Computed values

compound & symmetry & method & remark & result \\
\hline
triclinic NbSeSCl$_{2}$ & P$\bar{1}$, triclinic & r²SCAN+rVV10 & - & ρ 3.96 g/cm3; energy above the lowest-energy combination of other phases 1 meV/atom; cohesive energy 4.26 eV per atom \\
CuGa3P2Se2 & Fmm2 & DFT (r2SCAN) & - & ρ 4.86 g/cm3; energy above the lowest-energy combination of other phases 22 meV/atom; cohesive energy 3.56 eV per atom \\
melilite-type Er$_{2}$Be$_{2}$SiO$_{7}$ & - & r²SCANh & 4f moments left out & net magnetization 0.00 μ_B/atom \\
monoclinic Ge$_{2}$Te$_{3}$ & Cc, monoclinic & r²SCAN+rVV10 & - & net magnetization 0.00 μ_B/atom \\
monoclinic Ba$_{3}$SrMg$_{2}$Si$_{4}$O$_{14}$ & Cm, monoclinic & DFT (r2SCAN) & - & ΔE$_{f}$ -3.23 eV per atom \\
GdCdSn & P63/mmc & Meep, on r²SCAN & - & WGP extinction ratio at 365 nm 31.8 dB; wire-grid polarizer transmittance at 365 nm 65 % \\
Ho3Tm2S6 & C2/m & DFT (r2SCAN) & - & modulus of elasticity in shear 54 GPa; tensile modulus 134 GPa \\
MnP-type VAs & - & r²SCAN, intrinsic part, bands filled at 300 K & - & spin-Hall conductivity (SHC) at the r²SCAN level -442 ħ/e S/cm; SHC for spin along the spin-current direction (r2SCAN) 124 ħ/e S/cm \\
triclinic LiPbP$_{3}$O$_{9}$ & P$\bar{1}$, triclinic & r²SCAN+rVV10 & - & bulk modulus B$_{0}$ 56 GPa \\
tetragonal Ag$_{2}$BeSiTe$_{4}$ & I$\bar{4}$2m, tetragonal & strained cells' levels (r²SCAN, without spin-orbit coupling) & - & deformation potential constant E$_{1}$ for electrons 3.0 eV \\
CrMnSb2 & P-3m1 & DFT (r2SCAN) & - & modulus of elasticity in shear 37 GPa; tensile modulus 93 GPa \\
orthorhombic HfGaGe & Cmcm, orthorhombic & DFT (r2SCAN) & - & ΔE$_{f}$ -0.49 eV per atom \\